{"formula": "BeHgZn3S3Te2", "sg": "#8", "xc": "MACE-MPA-0+D3(BJ) (machine-learned potential)", "remark": "without LO-TO splitting", "highest optical phonon frequency at Γ [cm^-1]": 484}
{"formula": "YNbO4", "sg": "F-43m", "xc": "DFT-HSE06", "remark": "without LO-TO splitting", "highest optical phonon frequency at Γ [cm^-1]": 979, "experimental value": "YNbO4 (M fergusonite (monoclinic), C2/c): highest zone-centre phonon = 832 cm⁻¹ (Raman-active modes only, Raman spectroscopy)"}
{"formula": "ordered CuIn0.5Ga0.5O2", "sg": "#12", "xc": "DFT-r2SCAN", "remark": "without LO-TO splitting", "highest optical phonon frequency at Γ [cm^-1]": 699}
{"formula": "Cs2Li2SnO4", "sg": "#12", "xc": "DFT-PBEsol", "remark": "without LO-TO splitting", "highest optical phonon frequency at Γ [cm^-1]": 623}